DFT results

WC gives ZrAgSn [I4/mmm, No. 139] a density of states within about 0.2 eV of the Fermi energy of 0.329 states/eV per atom.
LDA gives Cu8Ga [I4/mmm, No. 139] ([001] axis strained uniaxially by +2%) a density of states within about 0.2 eV of the Fermi energy of 0.315 states/eV per atom.
LDA predicts that RaCrS2 [P4/nmm] (+1.5% biaxial strain in the (001) plane) has a density of states within about 0.2 eV of the Fermi energy of 0.185 states/eV per atom, a spin polarization ratio near the Fermi energy of 51.48 %, a largest local magnetic moment (spin contribution) of 3.153 Bohr magnetons, a magnetocrystalline anisotropy energy E_MCA (positive favors an easy axis) of 0.149 meV/atom, a magnetocrystalline anisotropy energy density (positive for an easy axis) of 1.007 MJ/m³ and an orbital magnetic moment μL of the most magnetic species of -0.019 Bohr magnetons.
r2SCAN gives Mo3Ga4 [Immm, No. 71] (lattice fixed to that of Nb3Ga4) a density of states within about 0.2 eV of the Fermi energy of 0.865 states/eV per atom.